Computed values

Within GGA-PBEsol, the Sc₂GaAlN₄ (11-20) surface (P3m1) (slab thickness = 8.3 Å) is found to have a calculated direct band gap of 2.110 eV.

Within AM05, the point defect Li_{Mg} in a sheet of MgI₂ (1 out of 12) is found to have a calculated largest eigenvalue gap in the neighborhood of the Fermi level of 3.690 eV and a calculated E_gap (HOMO-LUMO) of 0.000 eV.

Within GGA-PBEsol, the Co₃Cu (100) surface (I4/mmm) (slab thickness = 5.2 Å) is found to have a total magnetic moment per atom of 1.29 μ_B/atom.

Zn substituting for Al in Ag6AlBi (Pmm2) (1 in 4) was studied in r²SCAN, where its D(E) averaged from about 0.4 eV below to about 0.4 eV above EF equals 0.255 states/eV per atom.

The neutral point defect V_{Al} (site 3 of 6) in TaNb₂MoAl₁₂ (Pmmm) (relative to the pure elements, supercell of 32 atoms) was studied in r²SCAN, where its ΔEf equals 1.96 eV.

Within GGA-PBE, ilmenite CdSnO₃ (R-3) is found to have a shear modulus (VRH average) of 41.31 GPa, an isotropic Young's modulus in the Voigt–Reuss–Hill (VRH) scheme of 111.9 GPa, an elastic tensor component C11 of 235.4 GPa, an elastic tensor component C12 of 120.2 GPa, an elastic tensor component C13 of 80.33 GPa and an elastic tensor component C33 of 160.5 GPa.

The (100) surface of Sc2Ni2In (P4/mbm) (3.5 Å film) was studied in r²SCAN (remark: doubtful: it includes the strain energy of another functional's geometry), where its surface energy per unit area equals 1.55 J m⁻².

Within PBE+D4, the point defect Hg_{Al} in GaAlInP₃ (P3m1) (1 out of 4) (remark: doubtful: it includes the strain energy of another functional's geometry) is found to have a substitution energy of 2.26 eV.